Simulation summary

Formula, Space group, System, Theory, Remark, Result
HgZn3SSe2Te, "Pmm2, #25", -, DFT-r2SCAN, -, ρ 5.965 g/cm³; mean nearest-neighbour distance 2.441 Å; lattice parameter a 4.133 Å; lattice constant b 8.212 Å; lattice parameter c 5.860 Å; average bond length from Hg to its 4 closest atoms 2.626 Å
Mo-W-Ir-Ni compound MoW3Ir2Ni2, "Fmm2, #42", -, DFT-r2SCAN, -, ρ 17.00 g/cm³; mean nearest-neighbour distance 2.636 Å; lattice parameter a 5.432 Å; lattice constant b 7.754 Å; lattice parameter c 10.66 Å; average bond length from Mo to its 12 closest atoms 2.706 Å
Ge6SSeTe4, P3m1, "-3% biaxial strain in the (0001) plane, other dimensions held", r2SCAN+rVV10, -, mean nearest-neighbour distance 2.698 Å; distance from tellurium to the closest atom in its first coordination shell 2.753 Å; longest Te–neighbour distance in the first coordination sphere 2.756 Å
Ti-Ga compound Ti2Ga, "P63/mmc, #194", -, DFT-PBEsol, without LO-TO splitting, highest Γ-point phonon frequency 302 cm^-1